Computed values

Calculations on a neutral S monovacancy in Y4CS (space group P2/m) (under sulfur-rich conditions) with r²SCAN yield a formation energy E_f of 5.00 eV. Calculations on a neutral Y monovacancy in yttrium platinum antimonide (space group F-43m) (under yttrium-rich conditions) with r²SCAN yield a formation energy E_f of 4.24 eV. With r²SCAN, we obtain for a neutral Pd monovacancy in Pd8Te (space group I4/mmm) (Wyckoff position 8h (0.33, 0.33, 0), in the Pd-rich limit) a formation energy E_f of 0.70 eV. With r²SCAN, we obtain for a neutral P monovacancy in Ag4P2S7 (space group C2/c) (under phosphorus-rich conditions) a formation energy E_f of 2.54 eV.